First-principles data

Within band alignment (HSE06, as a correction to r2SCAN+rVV10), a trizinc diborate(110) slab in P-1, No. 2 (against: CdTe) is found to have a barrier for electrons from CdTe by HSE06 at the most stable face of 1.05 eV, a barrier for holes from CdTe by HSE06 at the most stable face of 2.29 eV and a limiting barrier from CdTe by HSE06 of 1.05 eV.
Within band alignment (HSE06, as a correction to r2SCAN+rVV10), the (01-12) surface of CaSnF6 in R-3 (against: CdTe) is found to have a barrier for electrons from CdTe by HSE06 at the most stable face of 0.21 eV, a barrier for holes from CdTe by HSE06 at the most stable face of 6.09 eV and a limiting barrier from CdTe by HSE06 of 0.21 eV.
Within band alignment (HSE06, as a correction to r2SCAN+rVV10), a RbBa3Hf3O8F3(001) slab in P4/nmm, No. 129 (against: CdTe) is found to have a barrier for electrons from CdTe by HSE06 at the most stable face of 4.94 eV, a barrier for holes from CdTe by HSE06 at the most stable face of -1.47 eV and a limiting barrier from CdTe by HSE06 of -1.47 eV.
Within band alignment (HSE06, as a correction to r2SCAN+rVV10), a phenacite-type zinc orthogermanate(21-31) slab (against: CdTe) (remark: about 0.3 eV less on a face of like energy) is found to have a barrier for electrons from CdTe by HSE06 at the most stable face of -0.05 eV and a limiting barrier from CdTe by HSE06 of -0.05 eV.